First-principles data

transition-state theory on r2SCAN+rVV10 run on amorphous phase of Zn2SiO4, reaction Si-O + H2 → Si-H + H-O of one molecule with one Si-O bond, for one 1.6 Å Si–O bond chosen for a low-energy transition state, attacked Si bonded to 4 O, leaving O bonded to 1 Si and 1 Zn with a bond angle of 109° (remark: not checked against measurements; a learned potential made the glass; may be several orders of magnitude too high; the search is unsure in glasses with a metal; reducing the cations instead may be far more favourable; the highest of 2 saddles; rough, as the saddle's unstable mode wasn't resolved; a higher saddle may lie on the way; no tunnelling or back reaction) finished: log10 of the rate per bond in s⁻¹ (in equilibrium with the gas at 1 bar, 25 °C) = -15.0
transition-state theory on r2SCAN+rVV10 run on amorphous phase of HfSiO4, reaction Si-O + HBr → Si-Br + H-O of one molecule with one Si-O bond, for one 1.61 Å Si–O bond chosen for a low-energy transition state, attacked Si bonded to 4 O, leaving O bonded to 1 Si and 1 Hf with a bond angle of 109° (remark: not checked against measurements; a learned potential made the glass; other bonds change too; the search is unsure in glasses with a metal; rough, as the saddle's unstable mode wasn't resolved; the attacked bond doesn't fully break; a higher saddle may lie on the way; no tunnelling or back reaction) finished: log10 of the rate per bond in s⁻¹ (in equilibrium with the gas at 1 bar, 400 °C) = 1.6, log10 of the rate per bond in s⁻¹ (in equilibrium with the gas at 1 bar, 900 °C) = 3.1
transition-state theory on r2SCAN+rVV10 run on amorphous phase of MgSiO3, reaction Si-O + H2 → Si-H + H-O of one molecule with one Si-O bond, single site chosen for a low-energy product: bond length 1.62 Å, Si under attack bound to 4 O, departing O bound to 1 Si and 2 Mg with angles of 91° and 170° to that bond (remark: not checked against measurements; a learned potential made the glass; other bonds change too; the search is unsure in glasses with a metal; no tunnelling or back reaction) finished: log10 of the rate per bond in s⁻¹ (in equilibrium with the gas at 1 bar, 400 °C) = -13.1, log10 of the rate per bond in s⁻¹ (in equilibrium with the gas at 1 bar, 900 °C) = -4.7